Simulation summary

With RPBE, we obtain for fcc Al Σ3 (557̄)/(1̄1̄3) [11̄0] asymmetric tilt grain boundary (remark: not checked against measurements; a lower structure may exist) a work of separation of 1.32 J/m².

With r2SCAN, we obtain for Σ3 (112)[11̄0] symmetric tilt grain boundary in fcc Rh (remark: not checked against measurements) a work of separation of 4.25 J/m².

Calculations on monoclinic HfO₂ with a (1̄31) twin boundary with PBEsol (remark: not checked against measurements) yield a work of separation of 2.48 J/m².

With r2SCAN, we obtain for the bcc Mo(110) / 3.1 O atoms per nm² / hcp Ru(0001) junction (stacking from bottom to top, 14:15 coincidence cell, strain ≤ 1.4%, close-packed rows rotated by 11° from one crystal to the next) (remark: this method missed its lab check; an idealized interface) a work of separation (at the weakest cut) of 3.90 J/m².

Calculations on the Σ77 (645)[11-2] symmetric tilt grain boundary in bcc Mo with PBEsol (remark: not checked against measurements) yield a work of separation of 4.78 J/m².

With RPBE, we obtain for the Σ25 (430)[001] symmetric tilt grain boundary in fluorite CoSi2 (remark: not checked against measurements; may include another fault beside the boundary; a lower structure may exist; may depend on the cell's size) a work of separation of 2.37 J/m².

With r2SCAN, we obtain for the fcc Cu(111)/O (7.5 atoms/nm²)/fcc Cu(111) interface (sequence from the lowest layer up, close-packed rows parallel, top and bottom leads aligned) (remark: this method missed its lab check; an idealized interface) a work of separation (at the weakest cut) of 1.55 J/m².

Calculations on the (201) boundary between β-Sn grains tilted symmetrically about [010] with PBEsol (remark: not checked against measurements; a lower structure may exist; the work of separation may be too high; the cut leaves faces that lie above the crystal's plain ones; may depend on the cell's size; the boundary is a wide layer) yield a work of separation of 1.00 J/m².